Calculated properties

r²SCAN run on amorphous oxide with a metal composition of In:Ga:Zn = 1:3:2, O atom (bonded to 2 Ga and 1 Zn; 2.99 Å from the defect) at an O vacancy holding one H (charge +1; as H on metal; the missing O was bonded to 1 Ga and 3 Zn; nearest metals Ga at 1.7 Å, Zn at 2.1 Å, Zn at 2.1 Å, Zn at 2.3 Å and Ga at 3.0 Å) (remark: not checked against measurements; a learned potential made the glass; without the cell's charged background, about 0.2 eV higher per unit of positive charge; with the core hole its sign may differ) finished: initial-state O 1s binding-energy shift (relative to its element's mean in the defect-free film) = -0.23 eV, initial-state O 1s binding-energy shift (relative to the same atom without the defect) = 0.19 eV
PBE0-D3(BJ)/SMD//B3LYP-D4 with no outer waters run on aqueous conversion of [La(H2O)9]³⁺ (tricapped trigonal prismatic, singlet) to [La(H2O)8]³⁺ (square antiprismatic, singlet), balanced by liquid water (remark: not checked against measurements) finished: standard Gibbs energy change at 25 °C = 3.0 kJ/mol
rev-vdW-DF2 run on bare rutile SnO2(110), ordered monolayer of the thiol C18H38S (R-SH → RS* + H*, R = octadecyl, H* on a surface anion), 2.33 molecules per nm², 1 per cell (remark: this kind of calculation missed its lab check; sensitive to the slab's thickness; such changes were mostly too negative) finished: change in work function on coating (the step in the vacuum level, with no band bending) = -1.09 eV
r²SCAN+rVV10 run on amorphous SiO2 with 4.1 OH per nm², reaction O-[C4H12NSi]* + TiCl4 → O-TiCl3* + [C4H12NSi]Cl at a full inhibitor layer of bis(dimethylamino)dimethylsilane (bound by SiMe2(NMe2)2 + H* → SiC4H12N* + C2H7N; 2.1 per nm²), 1.45 nm² cell (remark: one patch of a glass that a learned potential made; the slab has a lower form) finished: reacting Si-Cl distance at the transition state = 2.45 Å, reacting Ti-O distance at the transition state = 2.22 Å, reacting Si-O distance at the transition state = 1.84 Å, reacting Ti-Cl distance at the transition state = 2.45 Å